With DFT (r2SCAN), we obtain for a nearest-neighbor C_N–Hᵢ pair in wurtzite aluminium nitride in P6₃mc (charge +4, C1 symmetry, local vibrational mode: the highest of 4, mainly a stretch of C-H) (remark: the structure may be metastable in r2SCAN) an anharmonic fundamental wavenumber (along this mode alone) of 3049 cm-1, an anharmonic first-overtone wavenumber of 5969 cm-1, an anharmonic fundamental wavenumber (with D in place of H) of 2263 cm-1, an anharmonic H/D wavenumber ratio of 1.348 and an anharmonic change of the wavenumber (from the harmonic one) of -4.1 %.